| Formula | Symmetry | Method | Mean linear thermal expansion at 300 K in the full quasi-harmonic approximation by PBEsol [10⁻⁶/K] | Share of the other modes' expansion at 300 K that stiffening modes cancel, by PBEsol [%] |
|---|---|---|---|---|
| cubic Zr<sub>2</sub>CuSe<sub>4</sub> | Fd-3m | DFT-PBEsol | 9.0 | 9 |
| Zr2B2C | R-3m | DFT-PBEsol | 5.2 | 0.0 |